DFT results

According to r2SCAN meta-GGA, MgO (space group Fm3̄m) (fully relaxed (111)[112̄] shear deformation) has a volume change (at 1.4% shear strain) of 0.0 %, a volume change (at 3.5% shear strain) of 0.2 %, a volume change (at 7% shear strain) of 0.7 %, a volume change (at 10.5% shear strain) of 1.5 %, a volume change (at 14% shear strain) of 2.6 % and a volume change (at 17.5% shear strain) of 4.0 %. At the PBE0-D3(BJ) on r2SCAN+rVV10 geometries level, the reaction Si-O + HF → Si-F + H-O of one molecule with one Si-O bond in normal-density amorphous SiO₂ generated by bond switching (attack on the Si of an SiO4 unit at one 1.62 Å bond chosen for a low saddle point, leaving O shared by 2 Si with a bridging angle of 122°) (remark: the glass is a bond-switching model) shows a calculated gap of the cell at Γ (before the molecule comes) of 8.31 eV and a calculated gap of the cell at Γ (with the molecule beside it, before it reacts) of 8.29 eV. At the DFT (PBEsol) level, S substituting for Co at the Σ9 (221)[1-10] symmetric tilt grain boundary in fluorite CoSi2 (areal solute density 0.79 atoms/nm²) (remark: not checked against measurements; the solute's site lies off the boundary plane) shows a segregation energy from the same sort of site in bulk CoSi2 (negative if bound) (most stable site) of -0.03 eV. According to LAK on r2SCAN geometries, an O atom (bonded to 2 Ga and 1 Zn; 2.87 Å from the defect) at interstitial H (charge -1; as a hydroxyl; nearest metals Zn at 2.4 Å, In at 2.7 Å, Ga at 3.0 Å, Zn at 3.4 Å and Zn at 4.0 Å) in a-InGaZnO₄ at a low density of 4.75 g/cm³ (remark: such values missed their lab check; a learned potential made the glass; metals trap two of the electrons, and in HSE06 such forms are almost never as stable as charge +1; includes a lasting rearrangement of the glass) has a quadrupole coupling C_Q of ¹⁷O of 4.90 MHz. At the r2SCAN+rVV10 level, Hf(OMe)4 adsorbed on bare RuO2(110) (adsorbed without dissociation, 0.85/nm²) (remark: the slab's magnetism is unchecked; the slab's magnetism is probably much exaggerated) shows a shortest bond from adsorbate Hf to surface O of 2.23 Å, a shortest bond from adsorbate O to surface Ru of 2.01 Å, a largest change in Hf-O bond length on adsorption of 0.293 Å, a largest change in C-O bond length on adsorption of 0.026 Å and a largest change in C-H bond length on adsorption of 0.011 Å. According to rev-vdW-DF2, Co(CH₂CHCH₂)* + O* → Co(CH₂CHCH)* + OH* on Co(0001) (remark: this method puts whole depositions too far uphill) has a reaction energy (each species adsorbed separately) of 0.17 eV. According to rev-vdW-DF2 with spin-orbit coupling, an antiparallel bilayer of boron phosphide on MoS2 in AbA Ba stacking (stacking listed bottom to top, anions in uppercase, layers strained to a common in-plane lattice constant) (remark: not checked against measurements) has a valence band maximum relative to the vacuum above (at K) of -5.292 eV, a share of the valence band maximum on layer 1 from the bottom of 2 %, a share of the valence band maximum on layer 2 from the bottom of 98 %, a conduction band minimum relative to the vacuum above (at K) of -4.382 eV, a share of the conduction band minimum on layer 1 from the bottom of 66 % and a share of the conduction band minimum on layer 2 from the bottom of 34 %. According to LAK on r2SCAN geometries, an O atom (bonded to 4 In; 2.82 Å from the defect) at an O vacancy (charge 0; the missing O was bonded to 4 In; nearest metals In at 1.6 Å, In at 2.1 Å, In at 2.1 Å and In at 2.7 Å) in In₂O₃ in the amorphous phase (remark: such values missed their lab check; a learned potential made the glass; it may ionize in a larger cell) has a quadrupole coupling C_Q of ¹⁷O of -2.24 MHz. According to scalar-relativistic ωB97M-V, an isolated pair of neutral K and Ba atoms (lowest electronic state found, relative to the separate atoms) (remark: not checked against measurements) has an interaction energy (3.25 Å apart) of 0.649 eV, an interaction energy (3.5 Å apart) of 0.274 eV and an interaction energy (3.75 Å apart) of 0.043 eV. At the rev-vdW-DF2 level, cyclo[CH₂CH₂CH₂CH₂CH₂](ads) on Mo(110) (remark: this method missed its lab check on binding energies) shows a harmonic free energy of adsorption at 10 Pa (200 °C) of 0.57 eV, a harmonic free energy of adsorption at 10 Pa (300 °C) of 0.81 eV and a harmonic free energy of adsorption at 10 Pa (400 °C) of 1.04 eV. According to LDA on r2SCAN geometries, 1/3[21̄1̄0](0001) slip in SiC (space group P6₃mc) (4H, shuffle-set plane, in-plane biaxial tension, ε = +2%) (remark: not checked against measurements) has a unstable stacking fault energy (relaxed only along the normal) of 4043 mJ/m². According to ωB97X-D3(BJ), the transition state of the gas-phase silylation Ta(CH3)3Cl2 + SiH4 → Ta(SiH3)(CH3)2Cl2 + CH4 (singlet path) has a magnitude of the imaginary frequency of 959 cm-1, a Ta-H distance (additional bond between the two reactants) of 1.87 Å, a Ta-H Mayer bond order (additional bond between the two reactants) of 0.29 and a total Hirshfeld charge on the first reactant's atoms of -0.07 e. According to ωB97M-V//r2SCAN+rVV10, the reaction HfI4 → HfI3* + I* on a-Al₂O₃ with an OH site density of 7.2 sites/nm² (lateral cell area: 1.11 nm²) (remark: r2SCAN+rVV10 missed its lab check on barriers; one patch of a glass that a learned potential made; other bonds change too; the slab has a lower form) has a transition-state energy (relative to the separated reactants) of -2.52 eV. At the PBE0-D3(BJ)/SMD//B3LYP-D4 level, water-induced Ge–Si bond scission in aqueous GeH₂(OH)-SiH₃ (a molecular model of SiGe) (direct mechanism in pure water, no adduct, 3 extra explicit H2O) (remark: this method missed its lab check; ωB97M-V's barriers for Ge and SiGe are far above those from measured etch rates) shows a Gibbs energy barrier at 25 °C (largest rise from the reactants or any minimum reached first) of 162.2 kJ/mol and a log10 of the Eyring rate per bond in s⁻¹ (25 °C, in pure water) of -15.6. At the RPBE//rev-vdW-DF2 level, the formation of 2 SiH₃* from Si₂H₆* on the Ru/Si termination of CsCl-type RuSi(110) (remark: it probably has a faster way to split) shows an energy of the transition state relative to the gas-phase reactant of -0.84 eV. According to rev-vdW-DF2, the reaction SiOCH(CH2N(CH3)2)(CH3)* → dmap* + Si* on Ni/Si-terminated NiSi(010) (axes b < a < c) (dmap: 1-dimethylamino-2-propoxide) has a O-Si distance in the transition state (breaking bond) of 1.73 Å, a magnitude of the transition state's imaginary frequency (rigid slab) of 97 cm-1, a net Bader charge on the adsorbate in the transition state of 0.11 e and a zero-point correction to the forward barrier of -0.02 eV. According to r2SCAN ΔSCF on r2SCAN+rVV10 geometries, a Ti atom (in C4H14N3Ti; bonded to 3 N, and to N of the surface) of the adsorbed product of the step N-Ti(NMe2)3* + NH3 → N-Ti(NH2)(NMe2)2* + HNMe2 (earlier: Ti(NMe2)4 binds at N-H and loses NMe2 as HNMe2) on β-Si₃N₄(0001) surface with 6.0 NH₂ and 6.0 NH groups per nm² (adsorption density 0.67 nm⁻²) (remark: not checked against measurements; the product may have lower forms; less sure for a transition metal in a compound) has an initial-state part of the Ti 2p3/2 shift (relative to Ti bonded to 4 N in gaseous Ti(NMe2)4) of 0.16 eV. According to a mean-field microkinetic model on optB88-vdW//rev-vdW-DF2 (worse than guessing on published processes), thermal ALD of Ir on Ir(111) using CpIr(1,3-butadiene) and H₂O₂ (doses: 10 Pa for 2 s then 100 Pa for 10 s, with 5 s purges) (remark: this model missed its lab check; the model has no sink for the precursor's carbon, so any that stays limits growth; no sign that the precursor is stable; near this end, the outcome rests on a by-product's vapour pressure, which is very unsure) has a highest temperature of the ALD window (scanned from 50 to 400 °C) of 375 °C. At the HSE06 hybrid DFT level, a Ga vacancy defect adjacent to substitutional Mn on the Ga site in α-GaN (M_tot = 5 μ_B at q = 0, M_tot = 4 μ_B at q = -1) (remark: the spin is unsure) shows a mass-weighted displacement ΔQ between the charge states (0/-1) of 1.73 amu^½ Å and a largest displacement of an atom between the charge states (0/-1) of 0.12 Å. At the r2SCAN-D4//PBE0-D3(BJ) level, the gas-phase reaction MoHCl4 → MoCl3 + HCl (remark: not checked against measurements) shows a reaction enthalpy at 298 K of 66.5 kJ/mol. According to r2SCAN+rVV10, free-standing GeO₂ in the rutile structure (P42/mnm, (101) slab, thickness = 3 cation layers) (no adsorbates) (remark: not checked against measurements; it may have no barrier to the lower form; only metastable) has a spacing between cation layers 1 and 2 (counted from the surface, mean of both faces) of 2.429 Å. According to harmonic transition-state theory on RPBE//rev-vdW-DF2, the reaction Ru(CH3C(O)CHC(CH2)O)(acac)* → Ru(acac)* + CH3C(O)CHC(CH2)O* on Ru(10-11) (acac: acetylacetonate) has a log10 of the forward rate constant in s⁻¹ (200 °C) of 4.4, a log10 of the forward rate constant in s⁻¹ (300 °C) of 6.4 and a log10 of the forward rate constant in s⁻¹ (400 °C) of 7.7. At the harmonic transition-state theory on optB88-vdW//rev-vdW-DF2 level, the elementary step CH₃C(O)₂CHC(CH₂)O* + * → CH₃C(O)₂CC(CH₂)O* + H* on Rh(211) (remark: the same calculation in rev-vdW-DF2 missed its lab check on barriers) shows a log10 of the forward rate constant in s⁻¹ (200 °C) of 6.1, a log10 of the forward rate constant in s⁻¹ (300 °C) of 7.4, a log10 of the forward rate constant in s⁻¹ (400 °C) of 8.3 and a log10 of the backward rate constant in s⁻¹ (300 °C, per site at unit coverages) of 6.2. At the rev-vdW-DF2 level, SiCl adsorbed on Si-terminated tetragonal WSi₂(112) (simulation cell of 1.24 nm² in the surface plane) (remark: not checked against measurements) shows a mean formation energy per adsorbate (0.8 per nm², against SiH4(g), HCl(g) and H2(g)) of -1.12 eV, a mean formation energy per adsorbate (3.2 per nm², against SiH4(g), HCl(g) and H2(g)) of -1.32 eV and a mean formation energy per adsorbate (8.0 per nm², against SiH4(g), HCl(g) and H2(g)) of -1.24 eV.